{"formula": "regular As–As bond with a single additional H atom, near the Al2O3/As-terminated In0.5Ga0.5As(001) interface", "case": "1.2 Å into the In0.5Ga0.5As from interface 2, the lower As-terminated (001) face of In0.5Ga0.5As against Al2O3", "xc": "r2SCAN meta-GGA", "remark": "one site in one model; shallow levels aren't counted; the passivant doesn't stay bonded at the defect", "charge state stable throughout the band gap of In0.5Ga0.5As [e]": 1}
{"formula": "monoclinic hafnium oxide", "case": "complex of C incorporated on the O sublattice and a vacant O site, on the O site with 4 Hf neighbours at a mean 2.20 Å and the O site with 3 Hf neighbours at a mean 2.08 Å, net spin 1 μB at charge +3 and 0 μB at charge +2, in a metastable form at charge +3", "xc": "HSE06 hybrid DFT", "remark": "it has rearranged away from the named sites; one charge is never the lowest (negative U); the host also self-traps holes; such values missed their lab check", "emission FWHM at 0 K for hole capture in charge state +2 [eV]": 0.47}
{"formula": "In-Ga-Zn oxide (amorphous, 3:2:1 metal atomic ratio)", "case": "Ga atom (bonded to 6 O; 3.65 Å from the defect) at an O vacancy holding one H (charge +1; as H on metal; the missing O was bonded to 1 In, 2 Ga and 1 Zn; nearest metals Ga at 1.9 Å, In at 2.4 Å, Zn at 2.5 Å, Ga at 2.6 Å and Ga at 3.5 Å)", "xc": "HSE06 on r2SCAN geometries", "remark": "such values missed their lab check; a learned potential made the glass", "quadrupole interaction constant C_Q of the ⁷¹Ga nucleus [MHz]": 15.6}
{"formula": "amorphous In-Zn mixed oxide with a molar In-to-Zn ratio of 1:2", "case": "Zn atom (bonded to 5 O at 2.02 to 2.19 Å), defect-free, quenched sample 6", "xc": "r2SCAN with semicore states", "remark": "such values missed their lab check; a learned potential made the glass", "⁶⁷Zn NMR quadrupolar coupling parameter C_Q [MHz]": 20.8}
{"formula": "amorphous In-Zn oxide (In:Zn = 1:3)", "case": "O atom (bonded to 4 Zn at 1.95 to 2.30 Å), defect-free, quenched sample 6", "xc": "r2SCAN with semicore states", "remark": "such values missed their lab check; a learned potential made the glass", "¹⁷O NMR quadrupolar coupling parameter C_Q [MHz]": 2.07}
{"formula": "amorphous In-Ga oxide (In:Ga = 2:1)", "case": "O atom (bonded to 2 In and 2 Ga at 1.90 to 2.33 Å), defect-free, quenched sample 8", "xc": "r2SCAN with semicore states", "remark": "such values missed their lab check; a learned potential made the glass", "¹⁷O NMR quadrupolar coupling parameter C_Q [MHz]": -1.96}
{"formula": "ZrSSe-on-ZrSe2 bilayer, AbC AbC stacked, with the ZrSSe layer ordered Se-Zr-S upward", "case": "sites lettered from the bottom, anions in capitals, strained to a common lattice", "xc": "optB86b-vdW", "remark": "not checked against measurements", "change in electrostatic potential from the bottom vacuum to the top vacuum [mV]": 45.8, "interlayer shear mode of rigid layers [cm^-1]": 19.6, "interlayer breathing mode frequency in the rigid-layer approximation [cm^-1]": 35.4}
{"formula": "initially bare In0.5Ga0.5As(110), after adsorbing 11.0 Cl per nm²", "case": "reaction Cl(g) → Cl(surface), 1.46 nm² cell", "xc": "rev-vdW-DF2//r2SCAN+rVV10", "remark": "r2SCAN+rVV10 missed its lab check on metals; a rebuilt layer, which a real surface needn't reach; the alloy is an ordered stand-in", "integral reaction energy at this coverage, averaged from zero coverage [eV]": -2.98}
{"formula": "gaseous InCl2(NC4H8)", "case": "name: dichloro(pyrrolidino)indium", "xc": "binary-encounter-Bethe (BEB) theory on G0W0 levels//ωB97X-D3(BJ)", "remark": "not checked against measurements", "rate coefficient for ionization by electron impact (Maxwell–Boltzmann distribution, k_BT_e = 2 eV) [m³/s]": 5.5e-16, "rate coefficient for ionization by electron impact (Maxwell–Boltzmann distribution, k_BT_e = 3 eV) [m³/s]": 4.7e-15, "rate coefficient for ionization by electron impact (Maxwell–Boltzmann distribution, k_BT_e = 5 eV) [m³/s]": 3.1e-14, "rate coefficient for ionization by electron impact (Maxwell–Boltzmann distribution, k_BT_e = 10 eV) [m³/s]": 1.6e-13}
{"formula": "low-density SiO2 glass", "case": "reaction Si-O + HCl → Si-Cl + H-O of one molecule with one Si-O bond, at one 1.62 Å bond picked for a low transition state, with the attacked Si bonded to 4 O, and the leaving O to 2 Si at an angle of 123° to the bond", "xc": "r2SCAN on r2SCAN+rVV10 geometries", "remark": "the same calculation in r2SCAN+rVV10 missed its lab check on reaction energies; the glass is a bond-switching model; the attacked bond doesn't fully break", "reaction energy relative to the gas-phase molecule and the pristine glass (negative = exothermic) [eV]": 0.67}
{"formula": "monoclinic zirconia", "case": "complex of Nb incorporated on the Zr sublattice and an O self-interstitial, charge 0, spin 1/2, about C1 symmetry, nucleus: Zr with 8 O at 2.05 to 2.38 Å, 2.19 Å from the atom with the most spin", "xc": "DD-PBE0 on HSE06 geometries", "remark": "this charge is never the stable one", "⁹¹Zr nuclear quadrupole coupling constant (NQCC) [MHz]": 21.7, "net unpaired spin inside the atomic Voronoi polyhedron [electrons]": -0.014}
{"formula": "(110) face of rutile TiO2 without adsorbates", "case": "reaction Ti* + 2 Al(C2H5)3(g) → [2 Al in Ti's place, with 2 C2H5 adsorbed]* + Ti(C2H5)4(g) at a top Ti atom (originally bonded to 5 O), 1.15 nm² cell", "xc": "HSE06-D3(BJ)//r2SCAN+rVV10", "remark": "not checked against measurements; a state may be metastable; sensitive to the slab's thickness; the new atom lies far from the old one's site", "reaction energy for the conversion step [eV]": -2.54}